Calculated properties

[HSE03] Mn2GdSi2 (I4/mmm, no. 139), (100) slab, thickness t = 3.9 Å: mean density of states in a window of roughly ±0.2 eV centred on EF = 0.518 states/eV per atom, electron spin polarization in an energy window around EF = 33.02 %, largest atomic spin magnetic moment = 7.166 Bohr magnetons
[PBEsol+DMFT] NaH3Co2Mo2O10 (C2/m, no. 12): maximum PM-phase persistent d-shell moment = 2.840 Bohr magnetons, maximum equal-time d-shell moment = 2.871 Bohr magnetons
[vdW-DF-cx] AlB2-type hafnium diboride (P6/mmm, no. 191), (10-11) slab, thickness t = 19.2 Å: workfunction = 4.44 eV; vs experiment: HfB2 (P6/mmm): work function 3.83 eV
[r2SCAN+rVV10] Sn6TeS8 (Cm, no. 8): calculated density = 5.009 g/cc, mean NN distance = 2.647 Å, length of lattice vector a = 6.759 Å, b lattice parameter = 11.72 Å, c-axis lattice parameter = 9.455 Å, cell angle beta (conventional cell) = 103.9 °
[r2SCAN-L] WNbS3Se, nanosheet: mean density of states in a window of roughly ±0.4 eV centred on EF = 0.433 states/eV per atom
[MS0] Nb3W3Mo2 (R-3m): mean density of states in a window of roughly ±0.4 eV centred on EF = 0.534 states/eV per atom
[SevenNet-0 (machine-learned potential)] Hf2Nb2In (I4/mmm), Sn substituting for In, 1 in 5 (remark: doubtful: it relaxed to a cell whose proportions differ from the given one's by over 8%): substitution energy E_sub = -0.29 eV
[r2SCAN+D3(BJ)] ordered Rb2AgAsSe0.25S3.75 (P1, no. 1): computed widest DOS gap near the Fermi level EF = 1.798 eV, computed energy separation between the highest filled and lowest empty states = 1.798 eV
[LDA] Sn4CuNi2 (R-3m, no. 166), (10-11) slab, thickness t = 10.7 Å: mean density of states in a window of roughly ±0.2 eV centred on EF = 0.406 states/eV per atom
[LDA] ordered W0.5Mo0.5S2 (Pc, no. 7), nanosheet, 1 monolayer: CBM depth below vacuum = 4.25 eV
[r2SCAN] Al2Pt2CoCrTi2 (P-4m2, no. 115), Co_Ti×, supercell size: 32 atoms (remark: doubtful: the cells may be in different spin or electronic states, so their differences needn't come from the stated change): mean density of states in a window of roughly ±0.4 eV centred on EF = 0.414 states/eV per atom, electron spin polarization in an energy window around EF = 44.15 %, total magnetic moment per cell = 15 Bohr magnetons, largest atomic spin magnetic moment = 3.226 Bohr magnetons
[HSE06] ScPt2In, (110) film, about 7 Å thick: workfunction = 4.32 eV
[BLYP] In4AlN2As3 (R3m), (11-20) surface, 7.8 Å film: ionization energy = 4.64 eV
[PBEsol] In5Ag, thin (010)-oriented layer, ≈13-Å-thick layer: workfunction = 4.22 eV
[HSE06] Zn5CdO6 (C222, no. 21): computed widest DOS gap near the Fermi level EF = 2.047 eV, computed energy separation between the highest filled and lowest empty states = 2.047 eV
[HSE03] TaTi (P4/mmm, no. 123), (110) slab, thickness t = 8.2 Å: computed bandgap = 0.00 eV
[PBEsol+DMFT] ordered PtCoSi0.5Ge0.5 (P4mm, no. 99), Ni_Co, 12.5% Ni substitution: maximum PM-phase persistent d-shell moment = 0.493 Bohr magnetons, maximum equal-time d-shell moment = 1.436 Bohr magnetons
[r2SCAN+rVV10] TaScBa2O6 (P4/mmm, no. 123), Sc_Ta×, pure-element reservoirs, 40-atom supercell: defect formation energy = 4.06 eV
[optB86b-vdW] Nb12Ga6BC5 (P-31m) (remark: doubtful: it includes the strain energy of another functional's geometry): E_mix (ref. Nb2GaC and Nb2GaB, both P63/mmc) = -7.269 meV atom⁻¹
[HSE06] Cs2PtF4Cl2 (I4/mmm), (100) surface, 3.5 Å film: ionization energy = 7.55 eV
[SevenNet-0 (machine-learned potential)] Pt3Fe (P4/mmm, no. 123), Ir_Pt (site 2 of 2), substituted fraction x = 1/24: substitution energy E_sub = 0.32 eV
[r2SCAN] WZrMn2O8 (Cmmm, no. 65) (remark: not the ground state; doubtful): electron band mass = 1.51 mₑ
[LDA] SnPb3S2Se2 (P4/mmm, no. 123), (110) slab, thickness t = 6.0 Å: ionization energy = 4.62 eV
[rVV10] Sb2AsS2 (C2/m), Zn substituting for S (3-fold site), 25% Zn: mean density of states in a window of roughly ±0.4 eV centred on EF = 0.094 states/eV per atom